Simulation summary

formula & symmetry & system & method & remark & result \\
\hline
NbMoS$_3$Se & P3m1 & - & GFN1-xTB (tight binding) & doubtful: it relaxed to a cell whose proportions differ from the given one's by over 8% & atomic volume 17 A^3/atom \\
Nb$_2$CN & Imma & +1% uniaxial strain along [100], other dimensions held & GGA-PBE & - & mean NN distance 2.198 Å; minimum distance from C to its nearest neighbors 2.170 Å; d$_{max}$ from C to its first coordination shell 2.238 Å \\